First-principles data

Si0.5Ge0.5(100) (2×1) reconstruction with one H on each atom of the dimers, etch step (*Si)2(*SiH)GeH + H2O2(g) → (*Si)2GeH(OH) + *SiH(OH) (H2O2 breaking the Ge-Si dimer bond), site with one Ge atom initially bonded to one H (1.54 Å) and three Si (2.40, 2.41, 2.44 Å), 1.22 nm² surface cell
functional: ωB97M-V//r²SCAN+rVV10
remark: not checked against measurements; one random arrangement of the alloy
ΔE from the separated reactants to the product: -4.69 eV

BH3* + Br* → BH2* + HBr* on Mo(321)
functional: r²SCAN+rVV10//rev-vdW-DF2
remark: not checked against measurements
ΔE_rxn (species adsorbed separately): 2.26 eV

reaction step from RuOF4* and BH2* to RuOF3* and BH2F* on the Ru(0001) facet
functional: RPBE//rev-vdW-DF2
remark: this method puts whole depositions too far uphill; a bond is so stretched that an adsorbate may be little more than its pieces
ΔE_rxn (species adsorbed separately): -1.66 eV

reaction of adsorbed Ta(CH3)3Cl2 with adsorbed H to form adsorbed Ta(CH3)2Cl2 and CH4 on the N-terminated (10-11) surface of ε-TaN
functional: r²SCAN+rVV10//rev-vdW-DF2
remark: this method puts whole depositions too far uphill
ΔE_rxn (species adsorbed separately): -0.30 eV

TiN(111) with a full monolayer of O at the next-layer N lattice sites and 1/3 ML H bonded to O, reaction O-H* + HfCp(NMe2)3 → O-Hf(C5H5)(NMe2)2* + HNMe2 (with further changes of bonds; HfCp(NMe2)3 = (cyclopentadienyl)tris(dimethylamido)hafnium), 0.93 nm² of surface per supercell
functional: optB88-vdW//r²SCAN+rVV10
remark: not checked against measurements; other bonds change too
reaction energy between isolated reactants and isolated products: -3.39 eV

methylated amorphous SiO2 with 2.8 Si-CH3/nm² and 1.4 OH/nm² (model of SiOCH), reaction O-H* + HfCp(OMe)3 → O-Hf(C5H5)(OMe)2* + MeOH (HfCp(OMe)3 = (cyclopentadienyl)trimethoxohafnium), 1.45 nm² of surface per supercell
functional: r²SCAN+rVV10
remark: not checked against measurements; one patch of a glass that a learned potential made; the slab may have a lower form
adsorbed-product state energy with respect to the isolated reactants: -1.36 eV
reaction energy between isolated reactants and isolated products: -0.76 eV
desorption energy of the gaseous by-product: 0.60 eV

amorphous Al2O3 with 7.2 OH per nm², reaction [C4H10O3Si]H* + MoO2Cl2 → [C4H10O3Si]MoO2Cl* + HCl at a full inhibitor layer of butyltrihydroxysilane (bound by Si(nBu)(OH)3 + OH* → SiC4H11O3* + H2O; 3.6 per nm²), less one molecule per cell,, 1.11 nm² cell
functional: optB88-vdW//r²SCAN+rVV10
remark: not checked against measurements; one patch of a glass that a learned potential made; the reference layer relaxed to a lower form; the slab has a lower form
adsorbed-product state energy with respect to the isolated reactants: -0.41 eV

the reaction Al(N(CH3)2)2(CH3)* → Al(N(CH3)2)(CH3)* + N(CH3)2* on Al-terminated Al3Ta(110)
functional: RPBE//rev-vdW-DF2
remark: this method puts whole depositions too far uphill
ΔE_rxn (species adsorbed separately): 0.10 eV